Calculated properties

compound & space group & system & theory & density of states within about 0.4 eV of the Fermi level [states/eV per atom] \\
\hline
TiPt6Ga & P4/mmm & neutral Ga-on-Pt antisite (next to 2 Ga, 8 Pt and 2 Ti), 32-atom cell & r2SCAN meta-GGA & 0.340 \\